Simulation summary

DFT-r2SCAN gives cubic MnRh2S4 (space group Fd-3m) a one-dimensional r.m.s. amplitude of vibration of manganese atoms at 0 K of 0.045 angstrom, a one-dimensional r.m.s. amplitude of vibration of rhodium atoms at 0 K of 0.032 angstrom and a one-dimensional r.m.s. amplitude of vibration of sulfur atoms at 0 K of 0.046 angstrom.
DFT-r2SCAN predicts that Sr3ErRhO6 (space group R-3c) has a one-dimensional r.m.s. amplitude of vibration of strontium atoms at 0 K of 0.038 angstrom, a one-dimensional r.m.s. amplitude of vibration of erbium atoms at 0 K of 0.029 angstrom, a one-dimensional r.m.s. amplitude of vibration of rhodium atoms at 0 K of 0.029 angstrom and a one-dimensional r.m.s. amplitude of vibration of oxygen atoms at 0 K of 0.056 angstrom.
DFT-r2SCAN predicts that orthorhombic ordered Ba1.5Sr0.5Sn (space group Ibam) has a one-dimensional r.m.s. amplitude of vibration of barium atoms at 0 K of 0.049 angstrom, a one-dimensional r.m.s. amplitude of vibration of strontium atoms at 0 K of 0.048 angstrom and a one-dimensional r.m.s. amplitude of vibration of tin atoms at 0 K of 0.046 angstrom.
DFT-r2SCAN gives Ba2ZrF8 (space group Pnma) a one-dimensional r.m.s. amplitude of vibration of barium atoms at 0 K of 0.038 angstrom, a one-dimensional r.m.s. amplitude of vibration of zirconium atoms at 0 K of 0.035 angstrom and a one-dimensional r.m.s. amplitude of vibration of fluorine atoms at 0 K of 0.065 angstrom.